DFT results

1. a C dangling bond (backed by three Si) near the interface of SiO2 on the polar faces of 4H-SiC (model 3), 0.9 Å into the 4H-SiC from interface 2, the C face, (000-1), of 4H-SiC against SiO2: HSE06 (remark: one site in one model; this method failed its lab check) trap energy ET − EV for the 0/-1 transition, with EV of 4H-SiC 1.79 eV